Calculated properties

BaSrNb4O12 (space group P2/m), +1.2% biaxial strain in the (100) plane by PET-OMat-S (machine-learned potential) => atomic volume 14.4 A^3/atom
LaBi2O4Cl (space group P4/mmm), +0.5% biaxial strain in the (001) plane by DFT-r2SCAN => atomic volume 18.0 A^3/atom